Simulation summary

| formula | case | theory | remark | ¹¹⁵In quadrupole coupling C_Q (eQV_zz/h) [MHz] | asymmetry parameter η of the electric field gradient tensor |
|---|---|---|---|---|---|
| am-InGaZnO$_{4}$ | In atom (with a share of the trapped electrons; neighbours O at 2.06, 2.33, 2.33 and 2.45 Å; nearest metal Zn at 2.68 Å; 4.58 Å from the defect) at interstitial H (charge -1; as a hydroxyl; nearest metals Zn at 2.1 Å, Ga at 2.4 Å, In at 2.5 Å, Zn at 2.6 Å and Zn at 2.7 Å) | r2SCAN meta-GGA | such values missed their lab check, which had only other elements; a learned potential made the glass; metals trap two of the electrons, and in HSE06 such forms are almost never as stable as charge +1; includes a lasting rearrangement of the glass | -359 | 0.43 |